Simulation summary

Task: estimate the DFT (r2SCAN) result for an O atom (bonded to 3 In; 3.98 Å from the defect) at interstitial H (charge -1; as H on metal; nearest metals Ga at 1.6 Å, In at 2.7 Å, Ga at 2.7 Å, Ga at 2.9 Å and Zn at 2.9 Å) in amorphous InGaZnO$_4$ with a low mass density of 5.24 g cm⁻³ (remark: not checked against measurements; a learned potential made the glass; usually not the lowest form at this charge; without the cell's charged background, about 0.2 eV higher per unit of positive charge; with the core hole its sign may differ).
Answer: initial-state O 1s binding-energy shift (relative to its element's mean in the defect-free film) -0.46 eV and initial-state O 1s binding-energy shift (relative to the same atom without the defect) -0.14 eV